DFT results

crystal & space group & system & functional & remark & γ_surf [J/m^2] \\
\hline
La2AgP2O & C2/m & (110) surface, 4.0 Å film & MACE-MPA-0 (machine-learned potential) & - & 0.78 \\
lutetium sesquitelluride (112̄0) & R3̄, no. 148 & 14.6 Å film & r2SCAN+SOC & doubtful: it includes the strain energy of another functional's geometry & 0.58 \\
MgSnSb2 & I-42d & (110) surface, 9.2 Å film & DFT-HSE06 & - & 0.49 \\
RbNaCdO2 & C2/c & (001) surface, 7.2 Å film & BEEF-vdW & doubtful: it includes the strain energy of another functional's geometry & 0.45 \\
CsPbBiCl₆ (112̄0) & P312, no. 149 & 3.7 Å film & PBEsol+D3(BJ) & doubtful: it includes the strain energy of another functional's geometry & 0.28 \\
Mg₅HfAu₆ (100) & C2/m, no. 12 & 20.9 Å film & SG4 & doubtful: it includes the strain energy of another functional's geometry & 0.99 \\
MnPd4Al5 & P4/mmm & (110) surface, 8.5 Å film & DFT-PBEsol & - & 1.48 \\
Ca₂VO₄ (010) & Pbam, no. 55 & 4.6 Å film & DFT-HSE06 & - & 1.45 \\
WNi₃Zn₂ (110) & P4/mmm, no. 123 & 3.8 Å film & DFT-PBEsol & - & 2.31 \\
Na₃CrO₄ (100) & I4̄2m, no. 121 & 5.0 Å film & PET-OMat-S (machine-learned potential) & - & 0.64 \\
Zn₃S₂Te (101̄0) & P6₃mc, no. 186 & 10.3 Å film & DFT-PBEsol & - & 0.58 \\
Ru2CuO6 & P42/mnm & (100) surface, 6.7 Å film & DFT-PBEsol & - & 1.26 \\